DFT results

HSE06 predicts that a (112̄0)-oriented film of YNi₂Ga (ca. 12 Å thick, in the ordered crystal's own setting) has a computed electronic band gap of 0.00 eV. PBEsol+DMFT predicts that the (110) surface of VMnRuCo (F-43m) (8.2 Å film) has a computed electronic band gap of 0.00 eV. HSE06 gives Cd₂Zn₂S₃Se(112̄0) (R3m) (slab thickness = 10.0 Å) a computed electronic band gap of 2.68 eV. HSE06 gives a (110) film of Ta3Ag2 (about 7 Å thick, with Au for the outermost Ag) a computed electronic band gap of 0.00 eV. HISS gives Y₃ScC₂Se₂ (P3m1) a computed electronic band gap of 0.74 eV. PBEsol+DMFT gives a (010)-oriented film of Ag₂Cu₂TeO₆ (thickness ≈ 9 Å, indices referred to the ordered cell, Cr substituted for the outermost Cu) a computed electronic band gap of 1.02 eV. HSE06 gives CrMnSe₄ (P2/m) a computed electronic band gap of 0.00 eV. HISS gives Ni₂Sn(101̄0) (P6₃/mmc) (slab thickness = 11.0 Å) a computed electronic band gap of 0.00 eV. PBEsol+DMFT gives Fe₆PdNi₅ (Cmmm) a computed electronic band gap of 0.00 eV. r2SCAN predicts that HfTiSSe₃ (Pm) (remark: doubtful: the gap is so narrow that the bands may be crossed or inverted) has a computed electronic band gap of 0.08 eV. HSEsol gives Ca₂Zn₂SiGe(112̄0) (P6̄m2) (slab thickness = 8.4 Å) a computed electronic band gap of 0.66 eV. r2SCAN predicts that a (001)-oriented film of Sc₆Ag₅Sn (≈7-Å-thick layer, film plane {110} in the underlying cubic frame) has a computed electronic band gap of 0.00 eV. HSE06 gives Pt3PdCoNiSi6 (Pm) a computed electronic band gap of 0.00 eV. HISS+SOC gives a 2D form of BiSF (Pnma) (1 monolayer) a computed electronic band gap of 2.54 eV. HSE06 gives α-cristobalite GeO₂(101) (slab thickness = 4.1 Å) a computed electronic band gap of 5.52 eV. In the lab, bulk GeO2 (amorphous) shows an optical gap of 5.63 eV. HISS predicts that TiNb₂Ru₃ (P4/mmm) has a computed electronic band gap of 0.00 eV. HSE06 predicts that La₂AgP₂O(110) (C2/m) (slab thickness = 8.0 Å) has a computed electronic band gap of 1.28 eV. HSE06 gives the (100) surface of Cu7GaSi2 (I4/mmm) (4.0 Å film) a computed electronic band gap of 0.00 eV. PBEsol predicts that a (112̄0)-oriented film of ScAuIn (thickness ~9 Å, Ga replacing the outermost In atoms) has a computed electronic band gap of 0.00 eV. HSEsol predicts that the (100) surface of Ti4Mo (I4/m) (10.7 Å film) has a computed electronic band gap of 0.00 eV. optB88-vdW predicts that Rh₃Cu(100) (I4/mmm) (slab thickness = 9.3 Å) has a computed electronic band gap of 0.00 eV. r2SCAN predicts that Pd₂AuSn₄(0001) (R3̄m) (slab thickness = 9.2 Å) has a computed electronic band gap of 0.00 eV. HISS gives Co₅Cu(112̄0) (P6̄m2) (slab thickness = 4.9 Å) a computed electronic band gap of 0.00 eV. HSE06 gives Au₄Ag(110) (C2/m) (slab thickness = 10.3 Å) a computed electronic band gap of 0.00 eV. HSE06 gives Pb₃CdS₄(100) (Imm2) (slab thickness = 6.1 Å) a computed electronic band gap of 1.02 eV. r2SCAN gives beta-RbSiH₃(010) (slab thickness = 13.4 Å) a computed electronic band gap of 2.55 eV. PBEsol predicts that a (001)-oriented film of SrIr₄Ga₂Ge₄ (thickness ≈ 9 Å, indices referred to the ordered cell, Si substituted for the outermost Ge) has a computed electronic band gap of 0.00 eV. HSE06 predicts that Cs₂OsCl₆ (Fm3̄m) (remark: doubtful: the run may have ended in a false, metastable or unconverged electronic or spin state) has a computed electronic band gap of 0.00 eV. HSE06 predicts that Pb₃Sn₂SeTe₄(100) (Imm2) (slab thickness = 8.9 Å) has a computed electronic band gap of 0.96 eV. LAK predicts that the (010) surface of Mg3S2Se (Cc) (12.2 Å film) has a computed electronic band gap of 3.77 eV. rVV10 predicts that NbW₄S₈Se₂ (Cm) has a computed electronic band gap of 0.00 eV. HISS gives TlAt(001) (Fm3̄m) (slab thickness = 10.5 Å) a computed electronic band gap of 2.69 eV.